Simulation summary

| Formula | Symmetry | Case | Functional | Remark | Cell spin magnetic moment [Bohr magnetons] | Maximum local spin moment [Bohr magnetons] |
|---|---|---|---|---|---|---|
| Cd3S2Se | Fdd2, #43 | substitutional Sb on the Se site, 1 out of 4 | PBEsol | doubtful: the moment doesn't fit the electron count, so bands are partly filled on this k-mesh | 0.776 | 0.209 |
| Bi2Sr3 | P-3m1, #164 | substitutional Sn on the Bi site, 1 out of 12 | r2SCAN | doubtful: the moment doesn't fit the electron count, so bands are partly filled on this k-mesh | 0.889 | 0.305 |
| AlLuB2O6 | R-3, #148 | substitutional Cd on the Al site, 1 out of 4 | PBEsol | - | 1 | 0.097 |
| NiBa3O4 | R-3c, #167 | substitutional W on the Ni site, 1 out of 4 | r2SCAN | doubtful: the moment doesn't fit the electron count, so bands are partly filled on this k-mesh | 6.806 | 1.355 |
| BaKSb | P31m, #157 | neutral Ba vacancy defect, 27-atom supercell | r2SCAN | doubtful: the moment doesn't fit the electron count, so bands are partly filled on this k-mesh | 1.216 | 0.378 |
| Zn4CdS5 | Cm, #8 | neutral H interstitial defect, 30-atom supercell | optB88-vdW | - | 0.925 | 0.169 |
| Ag2Cs3Cl3Br2 | Fmmm, #69 | substitutional Te on the Cl site (next to 6 Cs), 1 out of 9 | DD-r²SCANH | - | 1 | 0.860 |
| TeO2 | P212121, #19 | substitutional Ni on the Te site, 12.5% Ni-doped | PBEsol | - | 2 | 1.501 |
| GaZn3AgS5 | P1, #1 | substitutional B on the Zn site (site 1 of 6), 1 out of 12 | revM11 | - | 0.999 | 0.336 |
| InGaSe2 | P3m1 | neutral Ga vacancy (site 2 of 2), 32-atom cell | rev-vdW-DF2 | doubtful: the moment doesn't fit the electron count, so bands are partly filled on this k-mesh | 0.552 | 0.044 |
| ZrCaSi2O7 | C2, #5 | substitutional Sb on the Si site, 1 out of 6 | r2SCAN | - | 1 | 0.236 |
| Ga7N2P5 | I-4m2 | Cd substituting for Ga (site 4 of 4), 14.3% Cd | PBEsol | doubtful | 0.213 | 0.080 |